First-principles data

IrTaTi2 in P42/mmc
functional: GGA-PBEsol
density of states within about 0.2 eV of the Fermi level: 1.035 states/eV per atom
energy relative to the Ama2 structure: 5.93 meV/atom

beta-Zr in Im-3m
functional: HSE
density of states within about 0.2 eV of the Fermi level: 1.533 states/eV per atom
mean Fermi velocity: 4.660 10⁵ m/s

Cu5Pt2Ni in Pmmm
functional: r2SCAN-L
density of states within about 0.2 eV of the Fermi level: 0.686 states/eV per atom

GaAgSTe in P3m1
functional: HSE06+D3(BJ)
density of states within about 0.2 eV of the Fermi level: 0.356 states/eV per atom